First-principles data

Formula & System & Method & Remark & Result \\
\hline
surface reaction CH$_{3}$C(O)$_{2}$CHC(CH$_{3}$)O_ads → CH$_{3}$C(O)$_{2}$CHC(CH$_{2}$)O_ads + H_ads on single-crystal Ru(10$\bar{1}$5) & - & optB88-vdW//rev-vdW-DF2 & not checked against measurements & reaction energy with each species adsorbed separately -0.63 eV \\
CH$_{3}$CHCH$_{3}$_ads → CH$_{3}$CCH$_{3}$_ads + H_ads on aluminum-terminated Al$_{3}$Ti(110) & - & harmonic transition-state theory on RPBE//rev-vdW-DF2 & - & base-10 logarithm of the forward reaction rate constant in s⁻¹ at 200 °C -4.3; base-10 logarithm of the forward reaction rate constant in s⁻¹ at 300 °C -1.4; base-10 logarithm of the forward reaction rate constant in s⁻¹ at 400 °C 0.7; log₁₀(k_−1/s⁻¹), reverse step, per site with θ = 1 for each reacting adsorbate, T = 300 °C 4.1 \\
the 180° domain wall on (10-10) in R3c LiNbO3 & the X wall, at -1% biaxial strain across the polar axis & r2SCAN+rVV10 & - & domain wall width 2ξ from a tanh fit 2.0 Å \\
gas-phase electron-impact dissociative ionization e + CHF$_{2}$OCH$_{3}$ → CHF$_{2}$⁺ + OCH$_{3}$ + 2e & parent molecule: difluoromethyl methyl ether & r2SCAN-D4//ωB97X-D3(BJ) & - & thermochemical threshold at 0 K 12.78 eV \\
α-cristobalite SiO$_{2}$(101) with single silanols (one OH per surface Si) at 4.9 per nm² & reaction O-Hf(C5H5)(NMe2)2* + H → O-Hf(C5H5)(NMe2)* + HNMe2 (ligand's removal by a hydrogen atom; following O-H* + HfCp(NMe2)3 → O-Hf(C5H5)(NMe2)2* + HNMe2; the grafted Hf is bonded to one O of the surface), surface supercell of 1.63 nm² & RPBE//r2SCAN+rVV10 & not checked against measurements; other bonds change too & backward barrier from the adsorbed products 0.83 eV; overall kinetic barrier for reaction and desorption (largest cumulative climb between any state and a later one) 0.16 eV \\
gas-phase ion-pair formation e⁻ + Ti(tBu)Cl3 → TiCl3⁻ + tBu⁺ + e⁻ & - & PBE0-D3(BJ)//ωB97X-D3(BJ) & not checked against measurements & thermochemical threshold at 0 K 6.57 eV \\
single C adsorbate per surface cell on the (110) surface of CsCl-type ScAl & A = 128 Å² per surface cell & LAK + Boltzmann transport & the same calculation in r2SCAN missed its lab check on pure metals; the bare face reconstructs in this cell; includes a change of the whole surface's reconstruction & degree of diffuse electron scattering, 1 - p (0 when purely specular) 0.280; thickness-normalized surface resistivity contribution, Δρ·t per surface, thick film, current-direction average 10.75 μΩ cm nm; dρ/d(1/t) per surface in the thick-film limit, J ∥ [001] 10.32 μΩ cm nm; dρ/d(1/t) per surface in the thick-film limit, J ∥ [1$\bar{1}$0] 11.16 μΩ cm nm; defect cross-section for diffuse scattering 30.9 Å²; defect contribution to resistivity times film thickness, relative to the clean surface and normalized to 1 defect/nm² 11.88 μΩ cm nm \\
amorphous In-Ga-Zn-O (In:Ga:Zn = 3:2:1) & In atom (neighbours O at 2.14, 2.14, 2.19, 2.19, 2.25 and 2.29 Å; nearest metal Ga at 3.20 Å; 4.66 Å from the defect) at an O vacancy (charge +1; the missing O was bonded to 1 In and 2 Ga; nearest metals Ga at 1.8 Å, Ga at 2.1 Å, In at 2.6 Å, Ga at 3.3 Å and Zn at 3.6 Å) & HSE06 on r2SCAN geometries & not checked against measurements; a learned potential made the glass; it may ionize in a larger cell; this method's Ga and In couplings were 30 to 70% too small in two measured radicals; the isotropic part lacks core polarization; this form is never the stable one in HSE06 & isotropic ¹¹⁵In HFCC 117 MHz; smallest-magnitude principal value of the ¹¹⁵In hyperfine tensor 115 MHz; intermediate-magnitude principal value of the ¹¹⁵In hyperfine tensor 115 MHz; ¹¹⁵In hyperfine coupling tensor principal component (largest in magnitude) 121 MHz \\
reaction Al(N(CH3)2)(EtCp)* → Al(EtCp)* + N(CH3)2* on Al/Ir-terminated IrAl(110) & - & r2SCAN+rVV10//rev-vdW-DF2 & this method puts whole depositions too far uphill & reaction energy with each species adsorbed separately 0.40 eV \\
V_O defect in the interface region of GeO$_{2}$ on Ge(001) & distance to interface 2 = 3.5 Å, in a-GeO$_{2}$, Ge coordination number 2 & HSE06 & one site in one model; one charge is only metastable; this method missed its lab check; includes rebonding & ΔQ (+2/0) 30.6 amu^½ Å \\
Cu(acac)2 adsorbed on Al-terminated θ-CuAl2(001) precovered with 2.7 CH3CH(CH2)CH3 per nm² & 1.83 nm² cell, acac: acetylacetonate & RPBE//rev-vdW-DF2 & the same calculation in rev-vdW-DF2 missed its lab check on clean surfaces; the surface itself rearranges; it may split as it lands; a bond is so stretched that an adsorbate may be little more than its pieces; the search may have missed a lower arrangement of the layer & ΔΔE_ads vs. clean surface (positive = weaker binding) 2.13 eV \\
CuAu-I ordered In$_{0.5}$Ga$_{0.5}$As & O$_\text{As}$, In and Ga in alternate (001) planes (the real alloy is mostly random), charge +1, Cs symmetry, local vibrational mode: the highest of 2, mainly a stretch of Ga-O & PBEsol at r2SCAN's lattice & - & harmonic wavenumber for a supercell of 64 lattice sites with single-k-point sampling 441 cm⁻¹ \\
defect-free O site near the all-amorphous interface of HfO$_{2}$ on In$_{3}$GaZn$_{2}$O$_{8}$ & 6.4 Å into the amorphous In3GaZn2O8 from interface 1, total charge +1, reaction: O-H → H on another O, sought towards the channel's middle & HISS & one path at one site in one model; an end point may not be fully relaxed; may include a change elsewhere in the stack; not checked against measurements & activation energy of the forward reaction 0.45 eV; reverse barrier 0.03 eV; E$_{FS}$ − E$_{IS}$ 0.43 eV \\
the gas-phase dissociative electron attachment e⁻ + RuHF → RuF⁻ + H & - & ωB97M-V//ωB97X-D3(BJ) & not checked against measurements; a ground state's spin is unsure & thermochemical threshold at 0 K 1.42 eV \\
an O vacancy holding one H in amorphous In-Ga-Zn oxide (In:Ga:Zn = 5:1:6) & charge -1, with H bonded to Zn at 1.67 Å, In at 1.84 Å, and 2.46 Å from the nearest O & r2SCAN & a learned potential made the glass; this method's wavenumbers just missed their lab check & highest harmonic vibrational frequency of H 1725 cm⁻¹; Q$_{B}$(H) -0.46 e \\
[1$\bar{1}$0] symmetric tilt boundary Σ83 (119) in face-centred cubic iridium & - & r2SCAN & not checked against measurements & W$_{sep}$ (work of separation) 4.68 J/m² \\